Calculated properties

* LuTlAsCl (No. 160): PBE+D3(BJ) ΔH_f -1.16 eV per atom
* AlScO3 (P3m1): PBE+D3(BJ) ΔH_f -3.19 eV per atom
* vacancy-ordered double perovskite Rb2SnCl6: GGA-PBEsol ΔH_f -1.56 eV per atom [experiment: formation enthalpy -1529 kJ/mol (single crystal, 298 K)]
* TaZrN (P4/nmm): GGA-PBEsol ΔH_f -0.88 eV per atom